Computed values

Co2FeSi in Fm-3m | PBEsol | cell volume per atom: 10.7 Å³/atom
Pt3In8Ga in Pm-3m | r²SCAN | electronic density of states near the Fermi level (within about 0.4 eV): 0.320 states/eV per atom
WMoCuAl9 in P312, neutral Al vacancy (site 1 of 4), 36-atom cell | HSE06 | electronic density of states near the Fermi level (within about 0.4 eV): 0.362 states/eV per atom
A15 trimolybdenum silicide, substitutional Ir impurity at the Mo site (IrMo), substitution level 1/24 | vdW-DF-cx | electronic density of states near the Fermi level (within about 0.4 eV): 0.529 states/eV per atom
Ta4NbSe4 in I4/m | r²SCAN | density: 11.25 g/cm³ | mean nearest-neighbour distance: 2.641 Å | a-axis length: 9.902 Å | lattice constant c: 3.410 Å | average distance from Nb to its 7 nearest neighbors: 2.879 Å | average distance from Ta to its 7 nearest neighbors: 2.722 Å
tetragonal Co<sub>2</sub>Pt in No. 139, neutral Pt-on-Co antisite (PtCo), 27-atom supercell, Pt-rich conditions | LDA (remark: doubtful: it includes the strain energy of another functional's geometry) | E<sub>form</sub>: -0.28 eV
Mg4PtSi2 in R-3m, (11-20) surface, 6.6 Å film | r²SCAN | work function Φ: 3.95 eV
orthorhombic VOBr<sub>2</sub> (vanadium oxydibromide) in No. 71, 2D sheet, layer count 1 | r²SCAN+rVV10 | electron affinity: 6.43 eV
trigonal BaFeO<sub>6</sub>I in No. 149 | PBEsol (remark: not the ground state) | heat of formation: -1.36 eV per atom
orthorhombic Ni<sub>2</sub>GaGe<sub>2</sub> in No. 59, (100) facet, film thickness 6.0 Å | r²SCAN+rVV10 | specific surface energy: 1.17 J m-2
monoclinic Pt<sub>2</sub>S<sub>3</sub> (platinum sesquisulfide) in No. 12, substitutional Se impurity at the S site (SeS) (site 3 of 3), substitution level 1/18 | GFN1-xTB (tight binding) | electronic density of states near the Fermi level (within about 0.4 eV): 0.279 states/eV per atom
tetragonal Ni<sub>3</sub>Fe in No. 123, (110) facet, film thickness 7.0 Å | HSE06 | total magnetic moment per atom: 1.41 μB per atom